First-principles data

1. cubic Cs₃Sb [No. 225]: r²SCAN+rVV10 density 4.61 g/cm³, energy above competing phases 5 meV/atom, cohesive energy 1.86 eV/atom [experiment: density 4.4 g/cm³ (cubic)]
2. ordered Rb₀.₅Na₀.₅NO₃ [No. 122]: hybrid DFT (HSE06) calculated band gap 5.47 eV
3. Ru2WO7 [P21/c]: r²SCAN+rVV10 energy of formation -1.61 eV per atom
4. Mg₄TaN₄ [No. 2]: DFT (r2SCAN) energy of formation -1.07 eV per atom
5. BaAu2NbS4 [P1]: DFT (r2SCAN) net moment 0.00 μB per atom
6. CuFeHf₂O₆ [No. 14]: r²SCAN+U calculated least direct gap 0.57 eV
7. Rh2O3(II)-type Fe₂O₃(210) surface: DFT (r2SCAN) surface energy 1.06 J/m² [experiment: Fe2O3 (haematite, R-3c): mean surface energy 1.357 J/m² (surface free energy in vacuo)]
8. Zn₂In₂Se₅ [No. 5]: r²SCAN+rVV10 energy of formation -0.74 eV per atom
9. Ti₂VO₆ [No. 9]: r²SCAN+U density 4.34 g/cm³, energy above competing phases 14 meV/atom
10. Sr3V2MoGe3 [Pmma]: DFT (r2SCAN) (remark: the magnetic order is undecided) largest atomic moment 1.19 μB, magnetisation 0.03 T, size of the spin polarisation at Fermi level 11 %, lead of parallel spins over the best other order 2 meV per magnetic atom
11. Zn2PdBr6 [C2/m]: optB86b-vdW net moment 0.00 μB per atom
12. SrCaAgF₅ [No. 123]: DFT (r2SCAN) density 3.63 g/cm³, energy above competing phases 163 meV/atom, cohesive energy 4.70 eV/atom